Simulation summary

With r²SCAN, we obtain for MgTi2Pd3 (P4/mmm) a DOS near EF (about ±0.2 eV) of 1.004 states/eV per atom.

With r²SCAN, we obtain for Hf₂GeN (P6₃/mmc, #194) (+1.2% biaxial strain in the (0001) plane) a DOS near EF (about ±0.2 eV) of 0.357 states/eV per atom and an average in-plane normal stress (+ tensile, − compressive) of 2.499 GPa.

With PBEsol, we obtain for Nb₂Al (I4/mmm, #139) a DOS near EF (about ±0.2 eV) of 1.041 states/eV per atom and a mean Fermi velocity ⟨vF⟩ of 2.857 10⁵ m/s.

Calculations on Zr₂In (P6₃/mmc, #194) with r2SCAN+D3(BJ) yield a DOS near EF (about ±0.2 eV) of 0.983 states/eV per atom, a direction-averaged Drude plasma frequency of 3.909 eV, an ωp (basal plane) of 3.003 eV, an unscreened plasma frequency along c of 5.272 eV, an orientation-averaged ρλ product of 11.98 10⁻¹⁶ Ω m² and a (ρλ)_ab of 18.77 10⁻¹⁶ Ω m².

Calculations on Pt₅Pb (Cmmm, #65) with LDA yield a DOS near EF (about ±0.2 eV) of 0.944 states/eV per atom.

With PBEsol, we obtain for Ga₄AlN₂P₃ (R3m, #160) a DOS near EF (about ±0.2 eV) of 0.068 states/eV per atom.

With r²SCAN, we obtain for BaInSiF (P4/nmm, #129) a DOS near EF (about ±0.2 eV) of 0.121 states/eV per atom.

Calculations on Ti3Li (P4/mmm) with HSE06 yield a DOS near EF (about ±0.2 eV) of 0.643 states/eV per atom and a mean Fermi velocity ⟨vF⟩ of 2.637 10⁵ m/s.

With r²SCAN, we obtain for ScLi2Sb (P4/mmm) (on the lattice of ScAg2Sb) a DOS near EF (about ±0.2 eV) of 0.273 states/eV per atom, a mean Fermi velocity ⟨vF⟩ of 4.254 10⁵ m/s, a direction-averaged Drude plasma frequency of 2.778 eV, an ωp (basal plane) of 3.119 eV, an unscreened plasma frequency along c of 1.921 eV and an orientation-averaged ρλ product of 31.41 10⁻¹⁶ Ω m².

With r²SCAN, we obtain for HfNbCu₂Si₄ (P4mm, #99) a DOS near EF (about ±0.2 eV) of 0.179 states/eV per atom.

Calculations on La₂FeZnO₆ (R3̄, #148) with PBEsol yield a DOS near EF (about ±0.2 eV) of 0.562 states/eV per atom, a spin polarisation near the Fermi level of -99.96 % and a maximum local spin moment of 1.571 μ_B.

With HSE06, we obtain for MgLa3Y2 (P4/mmm) a DOS near EF (about ±0.2 eV) of 1.022 states/eV per atom.

With HSE06, we obtain for Ca₄AuCu (I422, #97) (+1% biaxial strain in the (001) plane) a DOS near EF (about ±0.2 eV) of 0.594 states/eV per atom, an energy relative to the unstrained structure of 1.396 meV per atom and an average in-plane normal stress (+ tensile, − compressive) of 0.521 GPa.

With N12-SX, we obtain for In3Pb (Pm-3m) (remark: doubtful) a DOS near EF (about ±0.2 eV) of 0.313 states/eV per atom and a mean Fermi velocity ⟨vF⟩ of 13.61 10⁵ m/s.

Calculations on Sr2Mn4PbGe3 (Amm2) with PBEsol yield a DOS near EF (about ±0.2 eV) of 0.498 states/eV per atom, a spin polarisation near the Fermi level of -5.70 %, a Voigt–Reuss–Hill shear modulus of 42.62 GPa, a VRH Young's modulus of 106.9 GPa, a maximum local spin moment of 2.185 μ_B and a Poisson's ratio from the Hill-averaged bulk and shear moduli of 0.254.

Calculations on MgNb2Rh3 (P4/mmm) with BLYP+SOC yield a DOS near EF (about ±0.2 eV) of 0.875 states/eV per atom.